Calculated properties

Formula  Space group  Case  Method  Γ_4ph/Γ_total of heat-carrying modes (300 K, BTE, HSE06, modified mass for one element) [%]  κ_L-weighted median phonon MFP at 300 K (HSE06 BTE, one element's atomic mass modified) [nm]  κ_L along a at 300 K (HSE06 BTE, one element's mass changed) [W m⁻¹ K⁻¹]  BTE-calculated LTC along the b axis at 300 K using the HSE06 hybrid functional with one element assigned a different mass [W m⁻¹ K⁻¹]  Lattice thermal conductivity along the c axis at 300 K (BTE, HSE06) with the atomic mass of one element altered [W m⁻¹ K⁻¹]
MgCd2Te3  Cc  temperature: 300, mass of: Mg, mass: 112.4  Boltzmann equation in the hybrid HSE06, with Mg's mass set to 112.4  23.0  183.2  5.91  5.69  6.07